Simulation summary

Q: What does r2SCAN ΔSCF on r2SCAN+rVV10 geometries give for a C atom (bonded to 2 H and 2 C) of intact adsorbed Si(nPr)(OMe)3 on dried amorphous SiO2 surface with strained, exposed Si and a free OH density of 1.4 nm⁻² (adsorption density 0.69 nm⁻²) (remark: its lab check passed, but had no case like this; one small patch, and a learned potential made the glass; the surface is metastable, as it has a lower form)?
A: The core-level C 1s binding energy (from the vacuum level of the adsorbate-free surface, calibrated to one measured line) is 291.28 eV.